Calculated properties

Co3Rh2PtNi2 in No. 8 was studied in PET-OMat-S (machine-learned potential), where its shear modulus (Hill average) equals 93.09 GPa, its Young's modulus (Hill average) equals 233.8 GPa, its highest zone-centre vibration of the computed cell equals 266.9 cm⁻¹, its energy of mixing from Co5PtNi2 and Rh5PtNi2 in the Cm structure equals 11.42 meV/atom, its Poisson's ratio (Hill average) equals 0.256 and its longitudinal speed of sound in a polycrystal equals 4.947 km/s.